First-principles data

| Crystal | Symmetry | Case | Functional | Remark | Result |
|---|---|---|---|---|---|
| amorphous In-Ga-Zn-O (In:Ga:Zn = 4:2:3) | - | Zn atom (bonded to 4 O; 4.00 Å from the defect) at interstitial H (charge +1; as a hydroxyl; nearest metals In at 2.6 Å, In at 2.7 Å, In at 2.8 Å, In at 2.9 Å and Ga at 3.1 Å) | DFT-r2SCAN | not checked against measurements; a learned potential made the glass; without the cell's charged background, about 0.2 eV higher per unit of positive charge; with the core hole its sign may differ | initial-state ΔBE(Zn 1s) vs. the Zn mean in the defect-free film 0.14 eV; Zn 1s BE shift (initial state only, same atom, defective minus pristine) 0.03 eV |
| fluorinated (0001)-oriented alpha-phase Al2O3, fluorine areal density 10.2×10¹⁴ cm⁻² | - | ligand transfer F* + AlCl2(CH3) → Cl* + AlFCl(CH3), which hands Cl to a top Al atom (originally bonded to 2 O and 2 F), 1.37 nm² supercell | rev-vdW-DF2//r2SCAN+rVV10 | r2SCAN+rVV10 missed its lab check on barriers; a higher saddle may lie on the way; a lower path may exist; the starting site has a lower form | forward activation barrier starting from the adsorbed reactant 0.62 eV; transition-state energy relative to the separated reactants -0.82 eV; E_a,rev (from the adsorbed products) 0.30 eV |
| adsorbed Pt(CH2)(CH3)(CO)2 on Pt(111) | - | - | r2SCAN+rVV10//rev-vdW-DF2 | the same calculation in rev-vdW-DF2 missed its lab check; a bond is so stretched that an adsorbate may be little more than its pieces; a ligand is bound by another atom than usual | energy of formation from Pt(s), CH4(g), H2O(g) and H2(g) 3.80 eV |
| a single Fe adatom at an A step (with a square microfacet) of Os(0001) | - | - | RPBE | the same calculation in r2SCAN+rVV10 missed its lab check on metal adatoms | E_ad at the lower side of the step edge (isolated-atom reference, negative = stable) -4.842 eV |
| intermetallic PtAl2 | Fm-3m | CaF2-type, under pure shear stress on (110) along [1-10] | DFT-r2SCAN | past the first instability in r2SCAN | interatomic distance of the Al-Al neighbours stretched most by the load at 14% strain in shear 3.186 Å; interatomic distance of the Al-Al neighbours stretched most by the load at 17.5% strain in shear 3.252 Å; interatomic distance of the Al-Al neighbours stretched most by the load at 21% strain in shear 3.317 Å; interatomic distance of the Al-Al neighbours stretched most by the load at 24.5% strain in shear 3.382 Å; interatomic distance of the Al-Al neighbours stretched most by the load at 28% strain in shear 3.446 Å; interatomic distance of the Al-Al neighbours stretched most by the load at 31.5% strain in shear 3.511 Å |
| the aqueous cleavage of the Ge-Se bond of GeH2(OH)-SeGeH3 (a cluster model of GeSe) by acid hydrolysis with H3O⁺ | - | 3 further explicit waters, etchant at 1 mol/L, associative path | LC-ωPBE-D3(BJ)/SMD//B3LYP-D4 | this method missed its lab check; in ωB97M-V/SMD it lies below a neighboring minimum, so is no barrier from that side; probably too high, as the hydronium must stay beside the bond | ΔG(TS3, Ge–Se cleavage + H transfer) vs. separated reactants at 25 °C 67.1 kJ/mol |
| α-AlF3(01-12) with one extra AlF3 formula unit | - | reaction Al(tfac)2* + F* → AlF(tfac)2(g) (tfac = trifluoroacetylacetonate) at the added Al atom (originally bonded to 5 F), 1.92 nm² supercell | ωB97M-V//r2SCAN+rVV10 | not checked against measurements | ΔE_des of the etch product 3.89 eV |
| h-BN | P63/mmc | Al on B's site next to N on B's site, at the measured lattice, charge +1, spin 1/2, about C1 symmetry, nucleus: N with 1 N at 1.38 Å and 2 B at 1.46 to 1.48 Å, 1.38 Å from the atom with the most spin | r2SCAN on HSE06 geometries | - | ¹⁴N nuclear quadrupole coupling constant 5.21 MHz; spin-up minus spin-down electron count in the atom's Voronoi cell 0.096 electrons |
| rock-salt PbSe | - | W-on-Pb substitution (W(Pb)), chemical potentials referenced to the elemental phases | r2SCAN+rVV10 with HSE06 band edges | not checked against measurements | formation energy for E_F in the middle of the band gap 2.68 eV; favored charge state for the Fermi level at the gap center 2 e |
| non-polar orthorhombic (Pbcn) HfO2 with Y on 6.25% of the cation sites and H on 3.12% of the anion sites | - | stress-free, one quasi-random Hf30Y2O62H2 cell | DFT-PBEsol | not checked against measurements | smallest pseudocubic lattice constant 4.945 Å; intermediate pseudocubic lattice parameter 5.196 Å; maximum pseudocubic lattice parameter 5.679 Å |
| β-phase Si3N4 (0001) surface functionalized with NH2 at 6.0 groups/nm² and NH at 6.0 groups/nm² | - | etch step (*N)2(*NH)Si(OH) + H2O(g) + NH3(g) → (*N)(*NH)Si(OH)2 + *NH + NH3(g) (H2O breaking the Si-N back bond (to *N), with NH3 as the proton's relay), cell area 1.50 nm² | HSE06-D3(BJ)//r2SCAN+rVV10 with a CCSD(T) cluster correction | not checked against measurements; a better way to the gas may need less | desorption energy of the gas-phase product 0.30 eV |
| germanium Ge-Ge bond oxidation (aqueous, oxidizer H2O2, cluster model GeH2(GeH3)-GeH3) | - | 6 extra explicit waters, c(etchant) = 1 mol/L, oxidation in one step | ωB97M-V/SMD//B3LYP-D4 | this method missed its lab check | electronic energy ΔE of the prereaction complex referenced to the free reactants -25.5 kJ/mol; electronic energy of the transition state relative to the separated reactants (2 Ge-O bonds form, Ge-Ge breaks and O-O breaks) 124.2 kJ/mol; ΔE_elec of the product complex vs. separated reactants -381.2 kJ/mol |